Calculated properties

| crystal | space group | functional | remark | enthalpy of mixing ΔH_mix from the P2/m end members Mo₃Pt and W₃Pt [meV/atom] |
|---|---|---|---|---|
| ordered Mo₁.₅W₁.₅Pt | C2, No. 5 | DFT-LDA | doubtful: it includes the strain energy of another functional's geometry | 0.511 |